* Sn3SiO8 (C2/m): DFT (PBE) lattice constant a 9.237 angstrom, b-axis length 6.210 angstrom, cell length c 4.720 angstrom, D_calc 6.283 g/cc, mean NN distance 1.921 angstrom, β (conventional cell) 90.11 °
* hexagonal MoW3S8 (P-6m2, No. 187): DFT-LDA (remark: doubtful: it includes the strain energy of another functional's geometry) formation energy per atom -1.0 eV per atom